DFT results

Task: estimate the r2SCAN result for Al1 Mg2 Nb1 O6 in R3, no. 146.
Answer: hole eff. mass (directional harmonic avg.) 1.657 mₑ, VRH shear modulus G 106.8 GPa, Young's modulus E in the Hill approximation 270.8 GPa, elastic modulus C11 357.1 GPa and elastic modulus C12 134.9 GPa

Task: estimate the r2SCAN-L result for 1T-TiTe2 (strained +3% in shear between [1-100] and [0001]).
Answer: mean density of states in a window of roughly ±0.2 eV centred on EF 0.460 states/eV per atom and mean Fermi velocity ⟨vF⟩ 3.676 10⁵ m/s

Task: estimate the PBEsol result for Mo6B3C in Amm2 (-1.5% biaxial strain in the (001) plane) (remark: without LO-TO splitting).
Answer: highest Γ-point phonon frequency 590 cm-1

Q: What does MACE-MPA-0 (machine-learned potential) give for Ag1 Au1 Zr4 in P4/mmm, no. 123?
A: The elastic modulus C44 is 67.18 GPa, the Hill-averaged Poisson ratio is 0.349, the longitudinal sound velocity vl (polycrystalline) is 4.331 km s⁻¹, the shear sound speed (polycrystalline) is 2.084 km s⁻¹ and the elastic-constant Debye temperature TD is 251.4 K.

Task: estimate the rMS-RPBEl result for C1 Mg1 Ti2 in R3m, no. 160.
Answer: mean density of states in a window of roughly ±0.2 eV centred on EF 0.658 states/eV per atom and mean Fermi velocity ⟨vF⟩ 2.971 10⁵ m/s

Q: What does LC-ωPBE give for Cd1 Cl6 Na2 Sr1 in Fm-3m, no. 225?
A: The computed minimum direct energy gap is 10.31 eV.

Task: estimate the r2SCAN result for B2 N1 P1 in Pmn21, no. 31 (under 3 GPa pressure).
Answer: first-shell N bond distance (max.) 1.714 angstrom and volume change -1.276 %

Q: What does r2SCAN give for Al3 Ga2 In1 P6 in P3m1, no. 156?
A: The E_f is -0.59 eV atom⁻¹.